DFT results

With rev-vdW-DF2, we obtain for SnV2Te3Se3 in P3m1 an electronic DOS in a window of about ±0.2 eV centered on the Fermi energy of 0.766 states/eV per atom, a spin polarization near EF of 50.38 % and a largest atomic spin magnetic moment of 1.217 Bohr magnetons.
With PBEsol, we obtain for CsNaBr2 in P4/nmm a heat of formation of -1.76 eV atom⁻¹.